Q: What does GW (G0W0 from PBE) give for tetragonal lead(II) titanate (P4mm) (uniaxial strain ∥ [001]: +1.2%)?
A: The calculated band gap is 3.84 eV.

Task: estimate the revPBE result for AuTe2Tl (I-4m2) (-2.25% (001) biaxial strain, out-of-plane dimension fixed).
Answer: calculated band gap 0.00 eV

Q: What does HSE06@PBE give for Ag2ZnGeS4 (I-4) (+1.5% biaxial strain in the (001) plane, other dimensions held)?
A: The calculated band gap is 1.99 eV.
As measured, unstrained Ag2ZnGeS4 (phase not stated) has a band gap of 2.5 eV (powder).

Q: What does PBE give for LiNbO3-type zinc metagermanate (R3c) ((0001) biaxial strain, ε = -1%)?
A: The calculated band gap is 1.76 eV.